First-principles data

| Compound | Case | Method | Remark | Core-level C 1s binding-energy shift relative to C bonded to 3 H and N in gaseous Hf(NMe2)4, a mean over 8 such atoms [eV] |
|---|---|---|---|---|
| α-cristobalite SiO2(101) surface with 4.9 single silanol groups per nm² | C atom (in C6H18HfN3OZn; bonded to 3 H and N; one of 6 alike) of the adsorbed product of the step Zn-O-H* + Hf(NMe2)4 → Zn-O-Hf(NMe2)3* + HNMe2 (earlier: ZnMe2 binds at O-H and loses Me as CH4, then H2O replaces the grafted group's Me with OH, releasing CH4), adsorbed at an areal density of 0.61/nm² | PBEsol ΔSCF on r2SCAN+rVV10 geometries | not checked against measurements; the product may have lower forms | 0.61 |